crystal & symmetry & theory & local spin moment on Co [μ_B] & experimental value \\
\hline
cobalt disulfide & Pa$\bar{3}$ & DFT (PBEsol) & 0.75 & ordered moment 0.9 μB (pyrite type, for Co, neutron diffraction and NMR) \\